Calculated properties

formula; case; method; remark; desorption energy [eV]
otherwise H-covered 4H-SiC(11-20); reaction NH2* → NH2(g) (desorption of a radical) at a surface Si atom, with an H-terminated C neighbour, 1.07 nm² supercell; HSE06-D3(BJ)//r2SCAN+rVV10; not checked against measurements; 4.61